First-principles data

When an In atom (bonded to 6 O at 2.12 to 2.34 Å) in amorphous InGaZnO4 (defect-free, quenched sample 8) is calculated with HSE06 on r²SCAN geometries (remark: such values missed their lab check, which had only other elements; a learned potential made the glass), the ¹¹⁵In quadrupolar coupling constant C_Q is 148 MHz.

We ran LAK on r²SCAN geometries on an In atom (bonded to 6 O; to 5 O without the defect; 2.70 Å from the defect) at an O vacancy holding two H (charge 0; as two H on metals; the missing O was bonded to 4 In; nearest metals In at 1.8 Å, In at 2.4 Å, In at 2.5 Å, In at 3.1 Å and In at 3.7 Å) in amorphous In2O3 (remark: such values missed their lab check, which had only other elements; a learned potential made the glass) and found that its ¹¹⁵In quadrupolar coupling constant C_Q is -221 MHz.

We ran HSE06 on r²SCAN geometries on an In atom (bonded to 5 O at 2.06 to 2.17 Å) in amorphous In-Ga-Zn-O (In:Ga:Zn = 3:1:1) (defect-free, quenched sample 4) (remark: such values missed their lab check, which had only other elements; a learned potential made the glass) and found that its ¹¹⁵In quadrupolar coupling constant C_Q is 137 MHz.

When an In atom (bonded to 5 O; 3.86 Å from the defect) at interstitial H (charge +1; as a hydroxyl; nearest metals Zn at 2.3 Å, Zn at 2.4 Å, In at 2.7 Å, In at 2.8 Å and Ga at 2.9 Å) in amorphous In-Ga-Zn-O (In:Ga:Zn = 4:2:3) is calculated with r2SCAN meta-GGA (remark: such values missed their lab check, which had only other elements; a learned potential made the glass; the structure isn't a minimum in HSE06; includes a lasting rearrangement of the glass), the ¹¹⁵In quadrupolar coupling constant C_Q is 117 MHz and the quadrupolar asymmetry is 0.83.

We ran HSE06 on r²SCAN geometries on an In atom (with a share of the trapped electrons; neighbours O at 2.09, 2.18, 2.25 and 2.35 Å; nearest metal In at 2.94 Å; 1.82 Å from the defect) at an O vacancy (charge 0; the missing O was bonded to 2 In and 1 Ga; nearest metals In at 1.6 Å, In at 1.8 Å, Ga at 2.8 Å, In at 3.2 Å and In at 3.9 Å) in amorphous In-Ga-Zn-O (In:Ga:Zn = 4:1:1) (remark: such values missed their lab check, which had only other elements; a learned potential made the glass; includes a lasting rearrangement of the glass) and found that its ¹¹⁵In quadrupolar coupling constant C_Q is -302 MHz and its quadrupolar asymmetry is 0.24.

When an In atom (bonded to 5 O at 2.14 to 2.18 Å) in In-Ga-O in the amorphous phase (In:Ga at. ratio 3:1) (defect-free, quenched sample 1) is calculated with r²SCAN with semicore states (remark: such values missed their lab check, which had only other elements; a learned potential made the glass), the ¹¹⁵In quadrupolar coupling constant C_Q is 253 MHz.

When an In atom (bonded to 5 O and 1 H; to 5 O without the defect; 1.85 Å from the defect) at an O vacancy holding one H (charge +1; as H on metal; the missing O was bonded to 2 In and 1 Ga; nearest metals In at 1.8 Å, In at 2.0 Å, Ga at 2.8 Å, In at 3.6 Å and Ga at 3.7 Å) in In-Ga-O in the amorphous phase (In:Ga at. ratio 1:1) is calculated with LAK on r²SCAN geometries (remark: such values missed their lab check, which had only other elements; a learned potential made the glass; includes a lasting rearrangement of the glass), the ¹¹⁵In quadrupolar coupling constant C_Q is -236 MHz.

When an In atom (bonded to 5 O at 2.05 to 2.32 Å) in amorphous In-Ga-Zn oxide (In:Ga:Zn = 3:1:2) (defect-free, quenched sample 1) is calculated with r²SCAN with semicore states (remark: such values missed their lab check, which had only other elements; a learned potential made the glass), the ¹¹⁵In quadrupolar coupling constant C_Q is -459 MHz.

We ran LAK on r²SCAN geometries on an In atom (with a share of the trapped electrons; neighbours O at 2.12, 2.19, 2.27 and 2.44 Å; nearest metal Zn at 3.04 Å; 2.59 Å from the defect) at interstitial H (charge -1; as a hydroxyl; nearest metals Zn at 2.5 Å, Ga at 2.5 Å, In at 2.6 Å, Zn at 2.6 Å and Zn at 2.9 Å) in amorphous In-Ga-Zn-O (In:Ga:Zn = 1:3:6) (remark: such values missed their lab check, which had only other elements; a learned potential made the glass; metals trap two of the electrons, and in HSE06 such forms are almost never as stable as charge +1; includes a lasting rearrangement of the glass) and found that its ¹¹⁵In quadrupolar coupling constant C_Q is -200 MHz and its quadrupolar asymmetry is 0.41.

We ran r2SCAN meta-GGA on an In atom (bonded to 6 O; 2.64 Å from the defect) at interstitial H (charge +1; as a hydroxyl; nearest metals In at 2.6 Å, In at 2.6 Å, Ga at 2.7 Å, In at 3.1 Å and Zn at 3.2 Å) in amorphous In-Ga-Zn-O (In:Ga:Zn = 10:1:1) (remark: such values missed their lab check, which had only other elements; a learned potential made the glass; the sign means little, as η is near 1) and found that its ¹¹⁵In quadrupolar coupling constant C_Q is 110 MHz and its quadrupolar asymmetry is 0.95.

We ran LAK on r²SCAN geometries on an In atom (bonded to 7 O at 2.13 to 2.40 Å) in amorphous In-Ga-Zn-O (In:Ga:Zn = 2:1:2) (defect-free, quenched sample 1) (remark: such values missed their lab check, which had only other elements; a learned potential made the glass) and found that its ¹¹⁵In quadrupolar coupling constant C_Q is -196 MHz.

When an In atom (bonded to 5 O and 1 H; to 6 O without the defect; 2.24 Å from the defect) at an O vacancy holding two H (charge +2; as one H on metal and a hydroxyl; the missing O was bonded to 3 In and 1 Zn; nearest metals Zn at 1.9 Å, In at 2.2 Å, In at 2.2 Å, In at 2.7 Å and Zn at 3.3 Å) in amorphous In-Zn oxide (In:Zn = 1:1) is calculated with HSE06 on r²SCAN geometries (remark: such values missed their lab check, which had only other elements; a learned potential made the glass; the structure isn't a minimum in HSE06), the ¹¹⁵In quadrupolar coupling constant C_Q is -174 MHz.

When an In atom (bonded to 6 O at 2.08 to 2.33 Å) in In-Ga-O in the amorphous phase (In:Ga at. ratio 2:1) (defect-free, quenched sample 1) is calculated with r2SCAN meta-GGA (remark: such values missed their lab check, which had only other elements; a learned potential made the glass), the ¹¹⁵In quadrupolar coupling constant C_Q is 92 MHz and the quadrupolar asymmetry is 0.22.

We ran r2SCAN meta-GGA on an In atom (bonded to 5 O and 1 H; to 5 O without the defect; 2.21 Å from the defect) at an O vacancy holding one H (charge -1; as H on metal; the missing O was bonded to 1 In, 1 Ga and 1 Zn; nearest metals Ga at 2.0 Å, In at 2.1 Å, Zn at 2.4 Å, In at 3.2 Å and Zn at 3.5 Å) in amorphous In-Ga-Zn oxide (In:Ga:Zn = 1:1:4) (remark: such values missed their lab check, which had only other elements; a learned potential made the glass; it may ionize in a larger cell; metals trap two of the electrons, and in HSE06 such forms are almost never as stable as charge +1) and found that its ¹¹⁵In quadrupolar coupling constant C_Q is -265 MHz and its quadrupolar asymmetry is 0.15.